Computed values

Calculations on ZrIr$_4$Zn$_2$Ga (P4/mmm, #123) with r2SCAN yield a Re(ε) at 633 nm of 10 and an ε″(633 nm) of 16.
Calculations on BiMnO(AsO4) (P-1) with HSE06 yield a maximum absolute local magnetic moment on Mn (atomic-sphere integration) of 4.23 μB.